According to MACE-MPA-0 (machine-learned potential), TaMo3 (Pm-3n) has a formation energy of 0.07 eV per atom.
According to DFT (PBEsol), a sheet of Ta2SiSe2 (keeping the Ta2SiS2 lattice) has a calculated band gap of 0.00 eV.
At the CHGNet 0.3.0 (machine-learned potential) level, WTi3O8 (C2/m, monoclinic) (+0.75% biaxial strain parallel to (010)) shows a volume of 11.2 Å³ per atom.
At the DFT (PBE) level, Hf5MnSb2 (I4/mcm, tetragonal) shows a largest spin moment on one atom of 1.150 μB.